solid Cr(C13H15)2 (C13H15 has SMILES CC(C)(C)[c-]1ccc2ccccc21), molecular crystal, SG P21/c, 2 f.u./primitive cell
functional: PBE0-D4//rev-vdW-DF2
remark: the same calculation in rev-vdW-DF2 missed its lab check on differences between like compounds
ΔE_sub (static, no vibrations): 125.9 kJ mol⁻¹
enthalpy of sublimation at 298 K: 121.9 kJ mol⁻¹
ΔE_disp (D4 part of the static sublimation energy): 141.7 kJ mol⁻¹

amorphous Si2N2O surface with 1.7 NH2/nm², 3.4 OH/nm² and 3.4 NH/nm², etch step (*NH)2(*O)Si(OH) + HF(g) + HF(g) → (*NH)2(*O)SiF + HF(g) + H2O(g) (HF replacing OH, with a second HF as the proton's relay), Si site with initial bond lengths Si-O 1.62, 1.66 Å and Si-N 1.70, 1.73 Å, breaking the 1.62 Å bond, 1.18 nm² cell
functional: RPBE//r2SCAN+rVV10
remark: r2SCAN+rVV10 missed its lab check on barriers; a higher saddle may lie on the way; its edge-sharing tetrahedra may be unusually reactive; one patch of a glass that a learned potential made; one site of one small amorphous model; the saddle covers only a later part of the step; the saddle covers only part of the step; the surface is metastable, as it has a lower form
backward barrier from the surface-bound products: 1.13 eV